First-principles data

With r2SCAN+rVV10, we obtain for the etch step (*Si)2SiF2 + F(g) → (*Si)SiF3 + *Si• (F• breaking the Si-Si back bond; once the site has reacted with 1 HF) on Si(111) with one H on each top Si atom (1.15 nm² cell) (remark: not checked against measurements; the path was followed in a higher electronic state) a reaction energy referenced to the separated reactants of -4.11 eV. With rev-vdW-DF2, we obtain for the dissociation of adsorbed O$_2$ into 2 O adatoms on Rh(111) at a Cp coverage of 1.3 nm⁻² (1.57 nm² cell) (remark: not checked against measurements) a ΔE$_r$ (each adsorbed species calculated separately) of -2.60 eV. With RPBE//rev-vdW-DF2, we obtain for the decomposition of surface-bound CHCCHC to 2 surface-bound CHC fragments on the Ru(0001) facet (remark: not checked against measurements) a ΔE$_r$ (each adsorbed species calculated separately) of 0.03 eV. Calculations on the elementary step CH$_2$CH* + * → CH$_2$* + CH* on Si-terminated TaSi$_2$(10$\bar{1}$2) with rev-vdW-DF2 (remark: not checked against measurements; the surface itself rearranges) yield a ΔE$_r$ (each adsorbed species calculated separately) of -0.31 eV. Calculations on the reaction 2 N (adatoms) → N2(g) (desorption of a group V dimer) at two adatoms in neighbouring hollows (bare N and bare N) on clean GaN(0001) with N adatoms, strained by +3.0% in its plane (not counting the cost of moving one adatom there from the 2×2 pattern, 1.11 nm² cell) with RPBE//r2SCAN+rVV10 (remark: not checked against measurements; the surface rearranged as it relaxed) yield a reaction energy with products at infinite separation of -1.05 eV. Calculations on the reaction Si-Si + HF → Si-F + H-Si of one molecule with one Si-Si bond in silicon-rich hydrogenated amorphous silicon nitride (SiN:H) with 13% H (modelled as Si52N56H16) (at one 2.44 Å bond picked for a low product, with the attacked Si bonded to 3 N and 1 Si, and the leaving Si to 3 N and 1 Si at angles of 90°, 114° and 119° to the bond) with r2SCAN+rVV10 (remark: this method missed its lab check on reaction energies; the glass is a bond-switching model) yield a ΔE$_r$ with respect to the isolated gas molecule and the empty glass host (exothermic if < 0) of -1.79 eV. Calculations on the TiF$_4$* + Al* -> TiF$_3$* + AlF* step on the Al-terminated Al$_3$Ti(110) slab with RPBE//rev-vdW-DF2 (remark: this method puts whole depositions too far uphill) yield a ΔE$_r$ (each adsorbed species calculated separately) of 0.37 eV. Calculations on the surface reaction CCHCHCC_ads → CHCHCC_ads + C$_{ads}$ at the Al/Ir-terminated (110) surface of IrAl with rev-vdW-DF2 (remark: not checked against measurements) yield a ΔE$_r$ (each adsorbed species calculated separately) of 0.93 eV. Calculations on the reaction of adsorbed TiF4 with adsorbed AlCl2 to give adsorbed AlCl2F and adsorbed TiF3 on Al-terminated γ-TiAl(110) with rev-vdW-DF2 (remark: this method puts whole depositions too far uphill) yield a ΔE$_r$ (each adsorbed species calculated separately) of 0.47 eV. With optB88-vdW//rev-vdW-DF2, we obtain for Ta(NH$_3$)Cl$_5$* → Ta(HCl)(NH$_2$)Cl$_4$* on the N-terminated ε-TaN(10$\bar{1}$1) surface (remark: this method puts whole depositions too far uphill) a ΔE$_r$ (each adsorbed species calculated separately) of 2.99 eV. Calculations on the reaction O-H* + MoO2Br2 → O-MoO2Br* + HBr on methylated a-SiO$_2$ slab modeling SiOCH, bearing 2.8 Si-CH$_3$ groups and 1.4 OH groups per nm² (1.45 nm² cell) with r2SCAN+rVV10 (remark: not checked against measurements; one patch of a glass that a learned potential made; the slab may have a lower form) yield a final-state energy with products adsorbed, relative to reactants at infinite separation of -0.32 eV, a ΔE, separated reactants → separated products of 0.00 eV and a gaseous product desorption energy of 0.32 eV. Calculations on the reaction Hf(NMe2)4 → Hf(NMe2)3* + NMe2* (Hf(NMe2)4 = tetrakis(dimethylamido)hafnium) at a full inhibitor layer of ethanol (bound by EtOH → C2H5O* + ½ H2; 6.7 per nm²) on bare W(110) (1.48 nm² cell) with rev-vdW-DF2//r2SCAN+rVV10 (remark: not checked against measurements; a product has no bond to the surface, and might desorb; the inhibitors move aside, over an unknown barrier) yield a final-state energy with products adsorbed, relative to reactants at infinite separation of 2.31 eV. With r2SCAN+rVV10, we obtain for the reaction nPrCOOH → C4H7O2* + H* (nPrCOOH = butanoic acid) on amorphous Al$_2$O$_3$ surface with an OH density of 7.2 nm⁻² (1.11 nm² cell) (remark: not checked against measurements; one patch of a glass that a learned potential made; other bonds change too; the slab has a lower form) a final-state energy with products adsorbed, relative to reactants at infinite separation of -1.70 eV. With rev-vdW-DF2, we obtain for the reaction Ir(cyclo[CCHCHCHCH])(CH2CHCHCH2)* → Ir(CH2CHCHCH2)* + cyclo[CCHCHCHCH]* on Ir(111) (remark: this method puts whole depositions too far uphill) a ΔE$_r$ (each adsorbed species calculated separately) of 0.76 eV. With RPBE//rev-vdW-DF2, we obtain for CHOH(ads) → COH(ads) + H(ads) on Si-terminated tetragonal MoSi$_2$(112) (remark: not checked against measurements; the surface itself rearranges) a ΔE$_r$ (each adsorbed species calculated separately) of 0.00 eV. With r2SCAN+rVV10//rev-vdW-DF2, we obtain for the splitting of surface-bound SiCl$_3$N(CH$_3$)$_2$ into surface-bound N(CH$_3$)$_2$ and SiCl$_3$ on the Si-terminated (210) face of TiSi (b shortest, a longest) (remark: not checked against measurements) a ΔE$_r$ (each adsorbed species calculated separately) of -0.80 eV. Calculations on the reaction Co(iPr-amd)2* → Co(CH3CH(CH2)NC(CH3)NCH(CH3)CH3)(iPr-amd)* + H* on Al/Co-terminated CoAl(110) (iPr-amd: N,N'-diisopropylacetamidinate) with rev-vdW-DF2 (remark: this method puts whole depositions too far uphill; the program warned about an electronic state) yield a ΔE$_r$ (each adsorbed species calculated separately) of -1.08 eV. With rev-vdW-DF2, we obtain for the reaction AlClI* → AlCl* + I* on Al-terminated Al3Ta(110) (remark: this method puts whole depositions too far uphill) a ΔE$_r$ (each adsorbed species calculated separately) of 0.42 eV. With r2SCAN+rVV10, we obtain for the reaction C6H11O* + H2O → C6H12O + OH* at a full inhibitor layer of 3-hexyne (bound by hexyne + H* → C6H11*; 3.0 per nm²) on hydroxylated monoclinic ZrO2(-111), with 4.5 bridging OH per nm² (1.33 nm² cell) (remark: this method missed its lab check on layers' densities and losses) a final-state energy with products adsorbed, relative to reactants at infinite separation of -0.23 eV, a ΔE, separated reactants → separated products of 0.74 eV, an energy of the separated products relative to the separated reactants, with surface annealing of 0.54 eV and a gaseous product desorption energy of 0.97 eV. Calculations on the etch step *MoCl4 + *Cl → MoCl5(g) (the Mo is an adatom, and takes Cl from the terrace) on Mo(110) with 5.4 Cl/nm² on the terrace (1.12 nm² cell) with RPBE//r2SCAN+rVV10 (remark: not checked against measurements) yield a ΔE$_{rxn}$ (to adsorbed products) of -0.15 eV and an E$_{rxn}$ to the adsorbed product (lowest-energy configuration found) of -0.66 eV. With optB88-vdW//rev-vdW-DF2, we obtain for the reaction SiI3CH2CHCH2* → CH2CHCH2* + SiI3* on Ni-terminated δ-Ni2Si(100) (axes b < a < c) (remark: not checked against measurements) a ΔE$_r$ (each adsorbed species calculated separately) of -1.09 eV. With rev-vdW-DF2 on r2SCAN+rVV10 geometries, we obtain for the reaction Ti-O + HF → Ti-F + H-O of one molecule with one Ti-O bond in amorphous-phase TiO$_2$ (at one 1.92 Å bond picked as typical, with the attacked Ti bonded to 6 O, and the leaving O to 3 Ti at angles of 97° and 155° to the bond) (remark: the same calculation in r2SCAN+rVV10 missed its lab check on reaction energies; a learned potential made the glass; the search is unsure in glasses with a metal; the molecule splits at another bond first; the attacked bond doesn't fully break) a ΔE$_r$ with respect to the isolated gas molecule and the empty glass host (exothermic if < 0) of -0.01 eV. With RPBE//rev-vdW-DF2, we obtain for the reaction Al(Me-amd)(CH3)* → Al(CH3)* + Me-amd* on Al/Ni-terminated NiAl(110) (Me-amd: N,N'-dimethylacetamidinate) (remark: this method puts whole depositions too far uphill) a ΔE$_r$ (each adsorbed species calculated separately) of 0.29 eV. Calculations on the etch step *AlI + *I → AlI2(g) (the Al is an adatom, and takes I from the terrace) on Al(111) with 0.9 I/nm² on the terrace (1.10 nm² cell) with r2SCAN+rVV10 (remark: not checked against measurements) yield a ΔE$_{rxn}$ (to adsorbed products) of -0.29 eV. With RPBE//rev-vdW-DF2, we obtain for the reaction Sc(acac)3* → Sc(CH3C(O)CHC(CH2)O)(acac)2* + H* on Al/Sc-terminated Al3Sc(111) (acac: acetylacetonate) (remark: this method puts whole depositions too far uphill) a ΔE$_r$ (each adsorbed species calculated separately) of 0.25 eV. With optB88-vdW//rev-vdW-DF2, we obtain for the dissociation step *Al(CH$_3$)$_2$Cl → *Al(CH$_3$)Cl + *CH$_3$ on the (111) facet of Cu (remark: this method puts whole depositions too far uphill) a ΔE$_r$ (each adsorbed species calculated separately) of 0.39 eV. With r2SCAN+rVV10, we obtain for the reaction O-H* + HfCp2Me2 → O-Hf(C5H5)2Me* + CH4 (HfCp2Me2 = bis(cyclopentadienyl)dimethylhafnium) at a full inhibitor layer of aniline (bound by aniline + OH* → C6H6N* + H2O; 4.2 per nm²), less one molecule per cell, on amorphous HfO$_2$ surface with an OH density of 6.7 nm⁻² (1.19 nm² cell) (remark: not checked against measurements; a surface atom is drawn up, over an unknown barrier; one patch of a glass that a learned potential made) a final-state energy with products adsorbed, relative to reactants at infinite separation of -0.47 eV and a ΔE, separated reactants → separated products of -0.56 eV. With RPBE//rev-vdW-DF2, we obtain for the reaction C6H6* → cyclo[CCHCHCHCHCH]* + H* on Ru/Si-terminated CsCl-type RuSi(110) (remark: not checked against measurements) a ΔE$_r$ (each adsorbed species calculated separately) of 0.38 eV. Calculations on the splitting of cyclo[CH$_2$CH$_2$CH$_2$CH$_2$CH$_2$CH$_2$CH$_2$CH] into cyclo[CH$_2$CH$_2$CH$_2$CH$_2$CH$_2$CH$_2$CHCH] and atomic hydrogen on silicon-terminated IrSi(011) (all species adsorbed, axes b < a < c) with optB88-vdW//rev-vdW-DF2 (remark: not checked against measurements) yield a ΔE$_r$ (each adsorbed species calculated separately) of 0.42 eV. Calculations on the reaction Nb(CH3NCH2)(N(CH3)2)4* → Nb(N(CH3)2)4* + CH3NCH2* on Si-terminated NbSi2(10-12) with rev-vdW-DF2 (remark: this method puts whole depositions too far uphill) yield a ΔE$_r$ (each adsorbed species calculated separately) of -1.29 eV. With r2SCAN+rVV10//rev-vdW-DF2, we obtain for surface decomposition of CHC* to C2* + H* on the Si termination of Mo$_5$Si$_3$(110) (remark: not checked against measurements) a ΔE$_r$ (each adsorbed species calculated separately) of 0.91 eV. With r2SCAN+rVV10, we obtain for the reaction Ge-H* + SiH4 → Ge-SiH3* + H2 on H-passivated Ge(100)-2×1 with each dimer atom bonded to one H (1.28 nm² cell) (remark: not checked against measurements; other bonds change too) a final-state energy with products adsorbed, relative to reactants at infinite separation of -0.32 eV, a ΔE, separated reactants → separated products of -0.30 eV and a gaseous product desorption energy of 0.02 eV.